With PBEsol + Landauer transport, we obtain for the (102)[010] symmetric tilt grain boundary in θ-CuAl2 (remark: the same calculation in r2SCAN missed its lab check on pure metals' clean boundaries; may include another fault beside the boundary) a resistance-area product of 0.738 fΩ m², an electron reflection coefficient R (mean) of 44.2 % and a conductance per area from the Landauer formula of 0.5984 ×10¹⁵ S/m².
Calculations on the asymmetric 43.2° grain boundary (5 -8 4)/(-10 -2 1) (Σ35) in fluorite PtAl2 with PBEsol + spin-orbit coupling + Landauer transport (remark: the same calculation in r2SCAN missed its lab check on pure metals' clean boundaries; may depend on the cell's size) yield a resistance-area product of 0.951 fΩ m², an electron reflection coefficient R (mean), (5 -8 4) side incidence of 45.8 %, an electron reflection coefficient R (mean), (-10 -2 1) side incidence of 45.0 % and a conductance per area from the Landauer formula of 0.4773 ×10¹⁵ S/m².